mitrofanovite Pt₃Te₄, yttrium at the platinum position (Y_Pt) (next to 6 Te), 1 in 21; r²SCAN; a: 4.009 Å; c: 38.30 Å; average nearest-neighbor distance at the 6-coordinate dopant site: 3.002 Å; atomic volume change ΔΩ/Ω_0: 3.857 %
TiHfGe₂O₈ (space group Pm, no. 6), nitrogen at the oxygen position (N_O) (site 7 of 8), 1 in 32; HSE06; a: 4.553 Å; unit-cell edge length b: 2.987 Å; c: 9.171 Å; average nearest-neighbor distance at the 3-coordinate dopant site: 2.029 Å; atomic volume change ΔΩ/Ω_0: 0.583 %
HfGa₂MgO₆ (space group R3, no. 146), lithium at the magnesium position (Li_Mg), 1 in 4; r²SCAN; a: 5.129 Å; c: 13.79 Å; average nearest-neighbor distance at the 6-coordinate dopant site: 2.142 Å; atomic volume change ΔΩ/Ω_0: 0.032 %
LaMgNO (space group Pca2₁, no. 29), antimony at the magnesium position (Sb_Mg), 1 in 8; r²SCAN; a: 5.673 Å; unit-cell edge length b: 8.234 Å; c: 5.444 Å; average nearest-neighbor distance at the 4-coordinate dopant site: 2.298 Å; atomic volume change ΔΩ/Ω_0: 1.137 %